Computed values

| Formula | Space group | Method | Bulk modulus B [GPa] |
|---|---|---|---|
| Zr6P2N | C2/m | DFT (r2SCAN) | 147 |
| GaMgO4V | P4_122 | r2SCAN+U | 193 |
| orthorhombic Sc<sub>3</sub>AsS | Pnma, No. 62 | DFT (PBEsol) | 100 |
| trigonal Sr<sub>2</sub>Rh | P-3m1, No. 164 | DFT (r2SCAN) | 15 |
| orthorhombic Al<sub>2</sub>SnO<sub>5</sub> | Cmcm, No. 63 | r2SCAN+rVV10 | 190 |
| monoclinic Cu<sub>2</sub>ZnGeTe<sub>2</sub>S<sub>2</sub> | C2, No. 5 | r2SCAN+rVV10 | 70 |
| orthorhombic Na<sub>3</sub>AgO<sub>2</sub> | Ibam, No. 72 | DFT (r2SCAN) | 58 |
| Zn16Hf15VO48 | P1 | DFT (r2SCAN) | 190 |